DFT-r2SCAN run on TaVP (Pnma) finished: α_sol (flat surface) = 39 %, localized surface plasmon resonance quality factor −ε_1/ε_2 at 450 nm = 0.00, spectral reflectance at 450 nm = 51 %, ΔR between polarizations at 450 nm = 6 points
DFT-HSE06 run on RbBr₂Cl (Pnma) finished: calculated smallest direct gap = 3.51 eV